Calculated properties

## BiCd₂₄Be₇Se₃₂ (P4̄3m)
DFT (PBEsol) results
density ρ: 5.59 g/cm³
decomposition energy ΔEd (compound minus competing phases): 59 meV per atom
density of states at the Fermi level: 0.10 per eV per atom

## hcp zinc
r2SCAN meta-GGA results
shear elastic modulus: 45 GPa
Young's modulus: 113 GPa
expt.: shear modulus 41.9 GPa (hcp, polycrystal, 293 K), Young's modulus 100 GPa (298 K)

## cubic perovskite strontium metasilicate
the study of doping limits (r2SCAN, against HSE06's band edges) results
n-type doping limit below the conduction band minimum: 0.60 eV
p-type Fermi level limit above Ev: 0.85 eV

## SmCoC₂ (Cc)
r2SCAN+rVV10 results
Wulff shape elongation: 1.25
Wulff shape flatness: 1
relative area of the most exposed facet family in the Wulff construction: 25 %
Wulff-averaged surface energy: 1.99 J/m2
formation energy at a particle size of 5 nm: -0.184 eV/atom
sphericity of the equilibrium crystal shape: 0.93

## K₂HfF₆ (potassium hexafluorohafnate) (Fm3̄m)
r2SCAN meta-GGA results
shear elastic modulus: 7 GPa
Young's modulus: 17 GPa

## rock-salt yttrium nitride (Fm3̄m), neutral V_N
r2SCAN with the RPA's correction results
RPA-corrected E_f(V_N): 2.81 eV

## CaMgAg (Pnma), (112) face
r2SCAN+rVV10 results
electron work function: 3.4 eV

## Ge₂BP (I4̄2d)
r2SCAN meta-GGA results
formation enthalpy: 0.0 eV/atom